Calculated properties

Formula & Symmetry & Method & Result \\
\hline
ZnTaNbO6 & P-31c & r2SCAN shifted to the HSE06 gap & direct-transition absorption onset at α = 1 × 10⁴ cm⁻¹ 4.85 eV; calculated energy difference ΔE (absorption onset minus band gap) 0.37 eV; direct-transition absorption onset at α = 10 × 10⁴ cm⁻¹ 5.08 eV; direct optical absorption coefficient α at λ = 589 nm 0.00 per μm; photovoltaic efficiency limit of a 0.5 μm film from direct optical transitions 0.0 % \\
orthorhombic GdSeCl & Pmmn, #59 & r2SCAN+rVV10 & largest spin magnetic moment in an atom-centered sphere 6.96 Bohr magnetons \\
orthorhombic RaLaCuTe3 & Cmcm, #63 & r2SCAN+rVV10 & lanthanum 5d occupation number per atom 2.0; lanthanum 4f occupation number per atom 0.2; VBM-referenced center of mass of the occupied La 4f partial DOS -1.19 eV; copper 3d occupation number per atom 9.8; VBM-referenced center of mass of the occupied Cu 3d partial DOS -1.79 eV; tellurium 5s occupation number per atom 1.8 \\
monoclinic V3CS3 & P2_1/m, #11 & DFT (r2SCAN) & plasma energy ħω_p 1.56 eV; Fermi-surface rms average of vF 2.41 ×10⁵ m/s; ρλ 50.2 ×10⁻¹⁶ Ω m²; minimum plasma energy ħω_p 0.49 eV; highest plasma frequency ωp in any direction 2.31 eV; product of resistivity and electron mean free path along the most favourable axis 21.5 ×10⁻¹⁶ Ω m² \\
rhombohedral ScMoC2 & R-3m, #166 & DFT (r2SCAN) & electric field gradient (EFG) Vzz at scandium nuclei 0.90 ×10²¹ V/m²; Sc-site field-gradient asymmetry parameter 0.00; Sc quadrupolar coupling magnitude 4.80 MHz; Sc NQR frequency ν_NQR (highest line) 1.03 MHz; electric field gradient (EFG) Vzz at molybdenum nuclei -8.76 ×10²¹ V/m²; Mo-site field-gradient asymmetry parameter 0.00 \\
tetragonal Y4PtSe3 & I4/mmm, #139 & DFT (r2SCAN) & unscreened intraband plasma energy 2.68 eV; lowest unscreened intraband plasma energy over electric-field directions 2.10 eV; lowest plasmon energy 15.29 eV; absorptance averaged over the solar spectrum in the opaque limit 61 %; daylight transmittance of a 10 nm film 55 %; hyperbolic bandwidth 0.00 eV \\
orthorhombic Mn6O11F & Amm2, #38 & r2SCAN+U & volume 9.5 Å³ per atom \\
rhombohedral Zr2V3Ni & R-3m, #166 & DFT (r2SCAN) & shortest V–V distance 2.53 angstrom; nearest-neighbour bond length d(V–Ni) 2.60 angstrom; nearest-neighbour bond length d(Zr–Ni) 2.97 angstrom \\
tetragonal BaAg4Sb3 & P4/mmm, #123 & r2SCAN+rVV10 & average QTAIM atomic volume of Ba 27.8 Å^3; average QTAIM atomic volume of Ag 22.2 Å^3; average QTAIM atomic volume of Sb 29.1 Å^3 \\
monoclinic Ti2O2(PO4) & C2/m, #12 & r2SCAN+U & largest spin magnetic moment in an atom-centered sphere 0.61 Bohr magnetons \\
orthorhombic Hf2TaGe6 & C222, #21 & DFT (r2SCAN) & elastic modulus c11 276 GPa; elastic modulus c12 55.8 GPa; elastic modulus c13 59.2 GPa; elastic modulus c22 273 GPa; elastic modulus c23 59.7 GPa; elastic modulus c33 360 GPa \\
hexagonal Cs3Y2I9 & P6_3/mmc, #194 & r2SCAN+rVV10 shifted to the HSE06 gap & refractive index at 589 nm (E ⊥ c) 2.03; RI at 589 nm (along c) 2.02 \\
orthorhombic Sc6Ir5Cu & Cmmm, #65 & DFT (r2SCAN) & hyperbolic bandwidth 0.00 eV; average interband dielectric loss factor ε″ over the 800–2500 nm band 53 \\
rhombohedral Ca2Pt3Sn & R-3m, #166 & DFT (r2SCAN) & product of resistivity and electron mean free path along the least favourable axis 18.8 ×10⁻¹⁶ Ω m² \\
L12 TaRh3 & Pm-3m, #221 & DFT (r2SCAN) & nearest-neighbour bond length d(Ta–Rh) 2.73 angstrom \\
orthorhombic Y3CuAu3 & Imm2, #44 & DFT (r2SCAN) & yttrium 4d occupation number per atom 2.1; centroid of the occupied Y 4d PDOS (EF = 0) -2.42 eV; copper 3d occupation number per atom 9.7; centroid of the occupied Cu 3d PDOS (EF = 0) -3.03 eV; gold 5d occupation number per atom 9.6; centroid of the occupied Au 5d PDOS (EF = 0) -5.15 eV \\